Task: estimate the r2SCAN+rVV10 result for PdLaBr (P-3m1, trigonal).
Answer: formation energy from the elements -1.44 eV atom⁻¹

Q: What does r2SCAN meta-GGA give for ReSrRa₂O₆ (R-3, rhombohedral)?
A: The formation energy from the elements is -2.65 eV atom⁻¹.